We ran DFT (r2SCAN) on an In atom (neighbours O at 2.06, 2.07, 2.11, 2.11 and 2.45 Å; nearest metal Zn at 3.19 Å; 5.25 Å from the defect) at an O vacancy holding one H (charge 0; as H on metal; the missing O was bonded to 3 In and 1 Zn; nearest metals In at 1.9 Å, In at 2.4 Å, Zn at 2.5 Å, In at 2.6 Å and Zn at 3.6 Å) in amorphous In-Ga-Zn oxide (In:Ga:Zn = 4:2:3) (remark: not checked against measurements; a learned potential made the glass; it may ionize in a larger cell; this method's Ga and In couplings were 30 to 70% too small in two measured radicals; the isotropic part lacks core polarization; this form is never the stable one in HSE06) and found that its isotropic ¹¹⁵In hyperfine coupling is 195 MHz, its principal ¹¹⁵In hyperfine value (smallest in size) is 192 MHz, its principal ¹¹⁵In hyperfine value (middle in size) is 192 MHz and its principal ¹¹⁵In hyperfine value (largest in size) is 201 MHz.